{"compound": "ordered AlP0.4As0.4Sb0.2", "space_group": "I-4m2", "method": "GFN1-xTB (tight binding)", "remark": "without LO-TO splitting", "maximum zone-center phonon frequency (no LO-TO splitting) [cm^-1]": 425}